crystal & space group & method & mixing energy relative to In2STe2 and In2SSe2 in the Imm2 structure [meV per atom] \\
\hline
In2STeSe & Cc & r2SCAN-L & 4.120 \\